HBr over Ir(111) partly covered by a (2×2) O adlayer of one-quarter monolayer in fcc threefold hollows (molecular adsorbate, areal density 0.98 nm⁻²) was studied in RPBE (remark: at best metastable, as a reacted form is lower in r2SCAN+rVV10), where its d_min(Br_ads-Ir_surf) equals 2.85 Å.